Calculated properties

HSE06 gives orthorhombic LiSe3SrY (No. 63) a density of 4.644 g/cm³, an average nearest-neighbor distance of 2.657 angstrom, a length of lattice vector a of 4.152 angstrom, a cell parameter along the b axis of 13.56 angstrom, a c-axis length of 10.68 angstrom and a mean bond length between the Li site and its 4 nearest neighbours of 2.494 angstrom. PBEsol predicts that monoclinic BiF5Ge (No. 15) has a softest optical mode frequency at q = 0 (negative if unstable) of -115.1 cm^-1, a mean clamped-ion dielectric constant of 3.057 and an isotropically averaged refractive index n(λ → ∞) of 1.748. PBEsol gives tetragonal Sb2ScSi2Zr (No. 99) a mean atomic volume of 19.9 Å^3/atom. LDA gives tetragonal CaGa3La2 (No. 123) (-1.2% strain applied along the [001] axis) a DOS within ~0.2 eV of EF of 0.781 states/eV per atom. PBEsol predicts that orthorhombic AgCu (No. 51) has a room-temperature resistivity of 2.8 μΩ cm. PBEsol+D3(BJ) predicts that K3HCl2 (P-3m1) has a mean clamped-ion dielectric constant of 2.492, an isotropically averaged refractive index n(λ → ∞) of 1.579 and a ne − no of -0.004. BEEF-vdW gives tetragonal Al2Cu3IrTa2 (No. 99) a DOS within ~0.2 eV of EF of 0.469 states/eV per atom. PBEsol gives tetragonal AgNaPo (No. 129) (remark: without LO-TO splitting) a highest Γ-point phonon frequency of 135 cm^-1. r2SCAN predicts that tetragonal ordered W0.375Mo0.625 (No. 115) has a density of 13.59 g/cm³, an average nearest-neighbor distance of 2.734 angstrom, a length of lattice vector a of 4.467 angstrom, a c-axis length of 6.313 angstrom and a mean bond length between the W site and its 8 nearest neighbours of 2.735 angstrom. HSE06 gives orthorhombic ordered Ba0.75Sr0.25O (No. 65) a calculated minimum direct energy gap of 3.395 eV. HISS gives bcc K (-2% (001) biaxial strain) a calculated Eg of 0.00 eV. As measured, unstrained K (bcc, Im-3m) has a band gap of 0 eV (a metal, no gap). HSE06 predicts that rhombohedral AsCa2Rh3 (No. 166) (-1% (0001) biaxial strain) has a mean atomic volume of 17.2 Å^3/atom.